We ran DFT-PBEsol on BaPt2Zn2 in I4/mmm (at 2 GPa) and found that its frequency of the lowest Γ-point optical mode (negative values denote imaginary frequencies) is 59.75 1/cm.
When RhNa2O2F in P-3m1, no. 164 is calculated with SevenNet-0 (machine-learned potential), the formation energy per atom is -1.7 eV per atom.